{"compound": "otherwise H-passivated (110) surface of Si", "system": "band of the rock of SiH3 bonded to Si (mixed with the motion of the slab's own bonds; 2 modes per cell) at the reacting site after the step SiH3CH3(g) → SiH3* + CH3* (at two bonded surface atoms (bare Si and bare Si)), 1.3 nm² cell", "method": "r2SCAN+rVV10", "remark": "the product may have lower forms", "harmonic wavenumber of the band's lowest mode [cm-1]": 523, "harmonic wavenumber of the band's highest mode [cm-1]": 529}
{"compound": "aqueous H₂O₂/HCl oxidation of the corner SiH-Si bond on an H-terminated Si10 cage representing Si(111)", "system": "3 further explicit waters, etchant at 1 mol/L, its parts already together, one-step oxidation", "method": "LC-ωPBE-D3(BJ)/SMD//B3LYP-D4", "remark": "this method missed its lab check; the change with temperature is unreliable", "log10 of the Eyring rate per bond in s⁻¹ (80 °C, 1 mol/L of preassociated etchant)": -10.9}